Computed values

Co2Si (100)/AuSn4 (001) stack
functional: r²SCAN+rVV10
interface separation energy: 2.86 J/m2
shortest distance across the interface: 2.46 Å
contact potential across the interface: -0.269 eV

MgAl2Se4/WTeS heterobilayer
functional: r²SCAN+rVV10 with HSE06 band edges
remark: this method failed a lab check: barrier for holes
VBO (bottom layer relative to the top layer): -0.643 eV